α-quartz GeO2, germanium-site vacancy next to an interstitial hydrogen atom, charge 0, C1 symmetry, atom: the defect's O, with 1 O and 1 Ge as neighbours by r²SCAN -> bond angle O-O-Ge 113 degrees
Si(100)-(2×1), with one H on each dimer atom, F atom (in F2S; bonded to S; one of 2 alike) of reacted SF4 (split into F2S (on Si) and 2 × F (on Si)), coverage 0.85 per nm² by HSE06 ΔSCF on r2SCAN+rVV10 geometries (remark: not checked against measurements; other products may be lower) -> core-level F 1s binding-energy shift (relative to F bonded to S in gaseous SF4, a mean over 4 such atoms) -4.81 eV
adsorbed CH2OH splitting into adsorbed CH2 and OH on θ-CuAl2(101) (Al/Cu-terminated) by harmonic transition-state theory on optB88-vdW//rev-vdW-DF2 (remark: the same calculation in rev-vdW-DF2 missed its lab check on barriers) -> log10 of the forward rate constant in s⁻¹ (200 °C) 7.6, log10 of the forward rate constant in s⁻¹ (300 °C) 8.7, log10 of the forward rate constant in s⁻¹ (400 °C) 9.5, log10 of the backward rate constant in s⁻¹ (300 °C, per site at unit coverages) -2.1
gas-phase protolysis Pt(CH3)CpI2 + HI → PtCpI3 + CH4 by transition-state theory with Eckart tunneling on ωB97M-V//ωB97X-D3(BJ) (remark: this method missed its lab check on rates) -> log10 of the rate constant in cm³ molecule⁻¹ s⁻¹ (100 °C, high-pressure limit) -33.9, log10 of the rate constant in cm³ molecule⁻¹ s⁻¹ (200 °C, high-pressure limit) -29.7, log10 of the rate constant in cm³ molecule⁻¹ s⁻¹ (300 °C, high-pressure limit) -26.9, log10 of the rate constant in cm³ molecule⁻¹ s⁻¹ (400 °C, high-pressure limit) -24.9